Computed values

a-InGaZnO4 model prepared by cooling at 3 K/ps, In atom (bonded to 4 O; to 5 O without the defect; 2.29 Å from the defect) at an O vacancy (charge 0; the missing O was bonded to 2 In and 1 Ga; nearest metals In at 1.4 Å, In at 2.3 Å, Ga at 2.4 Å, In at 3.1 Å and Zn at 3.2 Å) by DFT-r2SCAN (remark: such values missed their lab check, which had only other elements; a learned potential made the glass) -> quadrupole coupling C_Q of ¹¹⁵In -183 MHz, field-gradient asymmetry η 0.66
β-Si3N4(0001) with 6.0 NH2 and 6.0 NH per nm², reaction N-H* + B(OMe)3 → N-B(OMe)2* + MeOH (first ligand exchange), 1.50 nm² cell by transition-state theory on HSE06-D3(BJ)//r²SCAN+rVV10 (remark: r2SCAN+rVV10 missed its lab check on barriers) -> log10 of the rate constant of crossing the barrier in s⁻¹ (from the adsorbed state, 100 °C) -2.8, log10 of the rate constant of crossing the barrier in s⁻¹ (from the adsorbed state, 200 °C) 0.2, log10 of the rate constant of crossing the barrier in s⁻¹ (from the adsorbed state, 300 °C) 2.2, log10 of the rate constant of crossing the barrier in s⁻¹ (from the adsorbed state, 400 °C) 3.6
C-type lanthanum oxide, silver on the lanthanum site, at the 24d position, 6 × O at ⟨d⟩ = 2.45 Å by DFT-r2SCAN (remark: this charge state isn't settled) -> Bader charge of the Ag atom (defect charge +3) 1.12 e, Bader charge of the Ag atom (defect charge 0) 1.11 e, Bader charge of the Ag atom (defect charge -1) 0.84 e, Bader charge of the Ag atom (defect charge -2) 0.52 e, Bader charge of the Ag atom (defect charge -4) -0.48 e
hydroxylated α-Al2O3(0001) termination with 15.3 μ-OH/nm², C atom (in a molecule with no bond to the surface; bonded to 2 H and 2 C) of intact adsorbed (3-aminopropyl)triethoxysilane, surface coverage 0.73 nm⁻² by HSE06 ΔSCF on r²SCAN+rVV10 geometries (remark: not checked against measurements) -> core-level C 1s binding-energy shift (relative to C bonded to 2 H and 2 C in gaseous APTES) -0.17 eV
SiH3CH3(ads) → SiH2CH3(ads) + H(ads) on Si-terminated RhSi(011), MnP structure with axes b < a < c, at an Rh precoverage of 20.2 nm⁻², surface cell area 1.58 nm² by harmonic transition-state theory on rev-vdW-DF2 (remark: this method missed its lab check on clean surfaces' barriers; the saddle has no imaginary mode on a rigid slab; the saddle is mainly another motion than the bond's breaking; further bonds break past the saddle) -> log10 of the backward rate constant in s⁻¹ (300 °C, per site at unit coverages) -5.6, log10 of the reaction probability per collision from the gas (300 °C) 0.0
adsorbed H2 on Si-terminated NiSi2(111) carrying 13.0 pre-adsorbed Ni per nm², surface cell area 1.15 nm² by rev-vdW-DF2 -> net Bader charge on the adsorbate -0.01 e, work function change on adsorption -0.20 eV, highest harmonic wavenumber of the adsorbate 3074 cm-1
N(CH3)4⁺-assisted Ge–Si cleavage by aqueous OH⁻ in the GeH2(OH)-SiH3 model of SiGe, 3 more waters included explicitly, 1 mol dm⁻³ etchant with its components already associated, proceeds associatively by ωB97M-V/SMD//B3LYP-D4 (remark: this method missed its lab check) -> electronic energy of the reactant complex relative to the separated reactants -52.5 kJ/mol, electronic energy of the first transition state relative to the separated reactants (Ge-O forms and H transfer) -25.0 kJ/mol, electronic energy of the first intermediate relative to the separated reactants (adduct) -43.4 kJ/mol, electronic energy of the second transition state relative to the separated reactants (Ge-Si breaks) 18.4 kJ/mol, electronic energy of the second intermediate relative to the separated reactants (with the bond broken and a new group on the center) 3.2 kJ/mol, electronic energy of the third transition state relative to the separated reactants (H transfer) 34.9 kJ/mol
gallium nitride (GaN) in F-43m, (111)[1-10] shear loading, all other σij = 0 by DFT-r2SCAN -> lowest phonon frequency (over a small supercell's wavevectors without the translations, negative if imaginary, at 35% shear strain) 2.31 THz